Computed values

crystal & space group & functional & ΔE$_{hull}$ [meV per atom] & cohesive energy (E$_{coh}$) [eV per atom] & crystallographic density D$_{x}$ [g cm⁻³] & heat of formation with spin-orbit effects included [eV per atom] \\
\hline
CdAu$_{2}$F$_{8}$ (cadmium gold fluoride) & P4/mcc, tetragonal & r²SCAN & 0.0 & 2.94 & 6.40 & -1.603 \\